Computed values

- monoclinic Au₄Ag₂Pd₃ in C2/m: r2SCAN avg. Bader vol. (Pd) 15.7 Å^3, avg. Bader vol. (Ag) 15.0 Å^3, avg. Bader vol. (Au) 17.9 Å^3
- monoclinic Hg₄GeS₆ in Cc: r2SCAN+rVV10 avg. Bader vol. (Hg) 23.3 Å^3, avg. Bader vol. (Ge) 12.0 Å^3, avg. Bader vol. (S) 25.8 Å^3
- triclinic Al₄Ga₅Zn₂ in P1̄: r2SCAN avg. Bader vol. (Zn) 15.9 Å^3, avg. Bader vol. (Ga) 18.4 Å^3, avg. Bader vol. (Al) 14.0 Å^3
- C16H12ClFO2S in P-1: r2SCAN+rVV10 avg. Bader vol. (C) 10.0 Å^3, avg. Bader vol. (H) 6.4 Å^3, avg. Bader vol. (O) 15.8 Å^3, avg. Bader vol. (S) 15.5 Å^3, avg. Bader vol. (Cl) 29.5 Å^3, avg. Bader vol. (F) 16.7 Å^3
- orthorhombic ZnAu₃Sr₂ in Fmmm: r2SCAN avg. Bader vol. (Sr) 19.2 Å^3, avg. Bader vol. (Au) 30.9 Å^3, avg. Bader vol. (Zn) 20.1 Å^3
- Zr2Pd3Ga4 in Cmce: r2SCAN avg. Bader vol. (Zr) 15.7 Å^3, avg. Bader vol. (Pd) 19.1 Å^3, avg. Bader vol. (Ga) 15.2 Å^3
- AgTe3 in Im-3m: r2SCAN+rVV10 avg. Bader vol. (Ag) 21.4 Å^3, avg. Bader vol. (Te) 30.2 Å^3
- orthorhombic Sn₂Li₃Cl₇ in Cmc2₁: r2SCAN avg. Bader vol. (Li) 4.0 Å^3, avg. Bader vol. (Sn) 24.0 Å^3, avg. Bader vol. (Cl) 32.4 Å^3
- Mg2Pt3Al2 in R-3m: r2SCAN avg. Bader vol. (Mg) 6.1 Å^3, avg. Bader vol. (Pt) 30.0 Å^3, avg. Bader vol. (Al) 6.0 Å^3
- monoclinic V₅Ba₅O₁₄ in C2/m: r2SCAN+U avg. Bader vol. (Ba) 22.7 Å^3, avg. Bader vol. (V) 7.9 Å^3, avg. Bader vol. (O) 14.1 Å^3
- monoclinic Ac₃TlO₃ in C2/m: r2SCAN+rVV10 avg. Bader vol. (Tl) 46.0 Å^3, avg. Bader vol. (Ac) 25.9 Å^3, avg. Bader vol. (O) 16.8 Å^3
- hexagonal V₃Ca₅O₁₂F in P6₃/m: r2SCAN avg. Bader vol. (Ca) 12.1 Å^3, avg. Bader vol. (V) 7.4 Å^3, avg. Bader vol. (O) 15.4 Å^3, avg. Bader vol. (F) 18.2 Å^3
- cubic Pd₂HfSc in Fm3̄m: r2SCAN avg. Bader vol. (Sc) 10.6 Å^3, avg. Bader vol. (Hf) 14.6 Å^3, avg. Bader vol. (Pd) 23.4 Å^3
- monoclinic PtNa₂Cl₂F₄ in C2/m: r2SCAN avg. Bader vol. (Na) 9.5 Å^3, avg. Bader vol. (Pt) 13.0 Å^3, avg. Bader vol. (Cl) 32.3 Å^3, avg. Bader vol. (F) 15.6 Å^3
- rhombohedral In₂CeRbCl₆ in R3: r2SCAN+U avg. Bader vol. (Rb) 28.1 Å^3, avg. Bader vol. (Ce) 20.6 Å^3, avg. Bader vol. (In) 34.0 Å^3, avg. Bader vol. (Cl) 36.6 Å^3
- orthorhombic Hf₂N₂S in Immm: r2SCAN avg. Bader vol. (Hf) 11.3 Å^3, avg. Bader vol. (N) 14.9 Å^3, avg. Bader vol. (S) 30.4 Å^3
- monoclinic PtMg₁₁Y in C2/m: r2SCAN avg. Bader vol. (Y) 22.1 Å^3, avg. Bader vol. (Mg) 13.6 Å^3, avg. Bader vol. (Pt) 74.0 Å^3
- monoclinic C₈H₁₆N₆NiO₄ in P2₁/c: r2SCAN+rVV10 avg. Bader vol. (Ni) 12.9 Å^3, avg. Bader vol. (C) 6.5 Å^3, avg. Bader vol. (O) 14.0 Å^3, avg. Bader vol. (N) 14.3 Å^3, avg. Bader vol. (H) 5.6 Å^3
- orthorhombic ZnSeO₃ in Pnma: r2SCAN avg. Bader vol. (Zn) 9.2 Å^3, avg. Bader vol. (Se) 11.9 Å^3, avg. Bader vol. (O) 12.1 Å^3
- orthorhombic PdYb₂Ge₆ in Cmce: r2SCAN avg. Bader vol. (Yb) 16.3 Å^3, avg. Bader vol. (Pd) 20.0 Å^3, avg. Bader vol. (Ge) 21.2 Å^3
- monoclinic Ni₄TiZrHfAs₄ in Pm: r2SCAN avg. Bader vol. (Hf) 13.4 Å^3, avg. Bader vol. (Zr) 13.4 Å^3, avg. Bader vol. (Ti) 10.5 Å^3, avg. Bader vol. (Ni) 12.9 Å^3, avg. Bader vol. (As) 20.4 Å^3
- tetragonal Ga₂Ta₃ in P4/mbm: r2SCAN avg. Bader vol. (Ta) 16.6 Å^3, avg. Bader vol. (Ga) 16.1 Å^3
- tetragonal Sn₆Ru₄Sc in I4̄2m: r2SCAN avg. Bader vol. (Sc) 13.6 Å^3, avg. Bader vol. (Ru) 20.1 Å^3, avg. Bader vol. (Sn) 22.2 Å^3
- tetragonal GaAuV₂ in P4/nmm: r2SCAN avg. Bader vol. (V) 12.2 Å^3, avg. Bader vol. (Au) 19.9 Å^3, avg. Bader vol. (Ga) 16.9 Å^3
- tetragonal CdPd₃ in I4/mmm: r2SCAN avg. Bader vol. (Pd) 16.3 Å^3, avg. Bader vol. (Cd) 14.6 Å^3
- BaMnSe3 in C2/c: r2SCAN+rVV10 avg. Bader vol. (Ba) 26.9 Å^3, avg. Bader vol. (Mn) 10.1 Å^3, avg. Bader vol. (Se) 29.6 Å^3
- Li2TlAsBr6 in R-3: r2SCAN+rVV10 avg. Bader vol. (Li) 3.8 Å^3, avg. Bader vol. (Tl) 33.6 Å^3, avg. Bader vol. (As) 15.7 Å^3, avg. Bader vol. (Br) 36.8 Å^3
- monoclinic Np₃GaRb₂O₁₂ in C2/m: r2SCAN+U avg. Bader vol. (Rb) 31.0 Å^3, avg. Bader vol. (Ga) 6.9 Å^3, avg. Bader vol. (Np) 13.8 Å^3, avg. Bader vol. (O) 16.1 Å^3
- C28H28Br2Cd2N4O10 in P-1: r2SCAN+rVV10 avg. Bader vol. (N) 11.8 Å^3, avg. Bader vol. (H) 5.8 Å^3, avg. Bader vol. (Cd) 15.1 Å^3, avg. Bader vol. (C) 9.0 Å^3, avg. Bader vol. (O) 16.4 Å^3, avg. Bader vol. (Br) 39.7 Å^3
- rhombohedral In₂MnSe₂S₂ in R3m: r2SCAN+rVV10 avg. Bader vol. (Mn) 13.7 Å^3, avg. Bader vol. (In) 18.1 Å^3, avg. Bader vol. (Se) 31.6 Å^3, avg. Bader vol. (S) 29.3 Å^3
- Sc6Ru5In in Immm: r2SCAN avg. Bader vol. (Sc) 10.3 Å^3, avg. Bader vol. (Ru) 23.9 Å^3, avg. Bader vol. (In) 24.0 Å^3
- tetragonal Ga₃Rh₄MgLa₂ in P4̄m2: r2SCAN avg. Bader vol. (La) 21.6 Å^3, avg. Bader vol. (Mg) 6.3 Å^3, avg. Bader vol. (Rh) 23.6 Å^3, avg. Bader vol. (Ga) 15.8 Å^3